First-principles data

Formula, Symmetry, Method, Bulk modulus [GPa]
zinc-blende Si0.5Ge0.5, -, LDA, 84
Ti3C2P, P6_3/mmc, GGA-PBEsol, 219
HfVC, Pmn2_1, PET-OMat-S (machine-learned potential), 190
RhPSe, P213, GGA-PBEsol, 169
In7Sn2, P-31m, GGA-PBEsol, 48
ordered Mg0.5Cd0.5S0.5Se0.5, Pmm2, PET-OMAD-S (machine-learned potential), 53
LaYCu2, Fm-3m, PET-OMat-S (machine-learned potential), 60
NbMo2C2, R-3m, GGA-PBEsol, 296
Ta5Pt, Cmmm, GGA-PBEsol, 228
Cs2KRbS2, P-4m2, GGA-PBEsol, 17
ordered Hg0.2Zn0.8S0.2Te0.8, I-4, GGA-PBEsol, 53
ZrTaO4F, P222_1, GGA-PBEsol, 165